DFT results

V_O–2H complex near the a-SiO2/β-Ga2O3(-201) interface, 1.0 Å into the β-Ga2O3 from interface 1
functional: HSE06 hybrid DFT
remark: one site in one model; the passivant doesn't stay bonded at the defect; its depth differs with its charge; not checked against measurements
binding energy (positive if bound) relative to 2 separate atoms of interstitial H 5.2 Å into the β-Ga2O3 (Fermi level at mid-gap of β-Ga2O3): 0.36 eV